{"compound": "vertical heterostructure of WSe2, MoSe2 and WSe2 monolayers stacked AbA BaB AbA from the bottom up", "system": "sites lettered from the bottom, anions in capitals, strained to a common lattice", "method": "r2SCAN+rVV10", "remark": "not checked against measurements", "interlayer electron transfer from layer 1 up to layer 2 [×10¹² cm⁻²]": 0.94, "interlayer electron transfer from layer 2 up to layer 3 [×10¹² cm⁻²]": -0.94}
{"compound": "a stack of WS2, MoS2 and WS2 (bottom to top) in AbA BcB CbC stacking", "system": "sites lettered from the bottom, anions in capitals, strained to a common lattice", "method": "r2SCAN+rVV10", "remark": "not checked against measurements", "interlayer electron transfer from layer 1 up to layer 2 [×10¹² cm⁻²]": 2.62, "interlayer electron transfer from layer 2 up to layer 3 [×10¹² cm⁻²]": -0.88}